Si substituting for Co at the coincidence interface of B20 CoSi(001) with Ti(0001) (1 antisite per 1.15 nm², 6:15 surface-cell coincidence, twist 0°, Ti strain 3.4% and -0.5%) was studied in DFT-r2SCAN (remark: this method missed its lab check; an idealized interface, with no sites tried inside the Ti; the partner has distorted; a lower, rearranged form isn't counted; may not be fully relaxed; the host has moments that may be an artifact; the interface was relaxed in a higher electronic state; the conductor would break within itself first), where its Rice-Wang change in the work of separation per antisite atom (negative if embrittling) (antisite atom on the Ti fracture surface) equals -0.78 eV and its change in the work of separation per area (antisite atom on the Ti fracture surface) equals -0.11 J/m².